DFT results

| Compound | System | Functional | Remark | Quadrupole coupling C_Q of ¹¹⁵In [MHz] |
|---|---|---|---|---|
| amorphous-phase InGaZnO₄ | In atom (bonded to 6 O at 2.11 to 2.49 Å), sample 1, generated by quenching, no defect introduced | LAK on r²SCAN geometries | such values missed their lab check, which had only other elements; a learned potential made the glass; the sign means little, as η is near 1 | -156 |